First-principles data

compound	system	method	remark	instantaneous restoring force experienced by the SO3 moiety at time 19.75 fs [eV/Å]	instantaneous restoring force experienced by the SO3 moiety at time 43.72 fs [eV/Å]	instantaneous restoring force experienced by the SO3 moiety at time 79.5 fs [eV/Å]	instantaneous restoring force experienced by the SO3 moiety at time 118.5 fs [eV/Å]	instantaneous restoring force experienced by the SO3 moiety at time 160.49 fs [eV/Å]
monolayer MoS2 with 5.7 O per nm² added	recoil ejection of SO3 from the surface, kick along the outward normal to the group SO3 as a whole with ligands that it shared with its neighbours, which has 1 S-Mo, 1 S-O and 1 O-Mo bonds to the surface and whose S lies 1.18 Å below the highest atom, 1.40 nm² cell at 0 K, one trajectory after a recoil of 3.903 eV	r2SCAN molecular dynamics	may be off, as the trajectory didn't conserve energy well	3.77	1.12	0.26	0.11	0.09